First-principles data

With HSE06+BSE, we obtain for CS₂ (No. 60) a binding energy of the lowest direct exciton of 2.846 eV and an energy of the lowest bright exciton of 3.263 eV. Calculations on PbGe₁₁ (No. 21) with r2SCAN yield a formation energy of 0.07 eV/atom. With PBEsol+DMFT, we obtain for NbFe2Si (Fm-3m) a largest lasting moment of a d shell in the paramagnet of 0.607 μB, a largest instantaneous moment of a d shell of 1.742 μB and a mass enhancement of the quasiparticles of 1.980. With r2SCAN, we obtain for Sn₄SSeTe₂ (No. 65) a longest distance from Sn to its first shell of neighbours of 3.216 Å. Calculations on Ba₄MnCuSi₆ (No. 42) with r2SCAN (remark: not the ground state) yield a volume of 26.0 Å³/atom. Calculations on TiCu₂ (No. 63) (ε_[001] = +0.75%, uniaxial) with EAM (force field) (remark: doubtful: it relaxed to a cell whose proportions differ from the given one's by over 8%) yield an energy relative to the unstrained cell of 0.264 meV/atom and a uniaxial stress, positive in tension of 0.829 GPa. Calculations on C₂H₆N₄Se₂ (No. 14) ((001) biaxial strain, ε = +1%) with rVV10 yield a hole mass (harmonic mean over directions) of 1.257 m_e, an energy relative to the unstrained cell of 0.205 meV/atom and a mean in-plane stress, positive in tension of 0.286 GPa. With HSE06, we obtain for AlGaV₂O₈ (No. 8) a computed smallest direct gap of 3.792 eV.